First-principles data

crystal	case	functional	remark	hafnium 4f7/2 ionisation energy referred to the adsorbate-free surface's vacuum level after calibration against a single measured line [eV]
hydroxylated monoclinic HfO2(-111), with 2.3 terminal OH and 2.3 bridging OH per nm²	surface Hf atom (bonded to 6 O, and to N of the adsorbate; 1.8 Å below the adsorbate-free surface's top heavy atom) beside intact adsorbed trisilylamine, coverage 0.76 per nm²	PBEsol ΔSCF on r²SCAN+rVV10 geometries	its lab check passed, but had no case like this; its calibration, in a metal, may not carry over; less sure for a transition metal in a compound	20.98